Crystal  Symmetry  Functional  PBEsol volume at 300 K including vibrational effects [A^3/atom]
TbReCo  Imma  PBEsol, at 300 K with vibrations  16.63
Nd₄Zn₁₂PbSnGe₄  Pmm2  PBEsol, at 300 K with vibrations  19.39